formula	case	method	remark	core-electron binding energy shift ΔCEBE of O 1s from the O mean in the defect-free film [eV]
amorphous InGaZnO4 of low density (5.24 g/cm³)	O atom (neighbours Ga at 1.83 Å (which has 4 O), Zn at 1.88 Å (3 O), Zn at 1.90 Å (3 O); 3.32 Å from the defect) at an O vacancy holding one H (charge +1; as H on metal; the missing O was bonded to 1 In and 2 Zn; nearest metals Zn at 1.8 Å, In at 2.2 Å, Zn at 2.9 Å, Ga at 3.1 Å and Ga at 3.2 Å)	HSE06 ΔSCF on r2SCAN geometries	not checked against measurements; a learned potential made the glass; without the cell's charged background, about 0.2 eV higher per unit of positive charge	0.94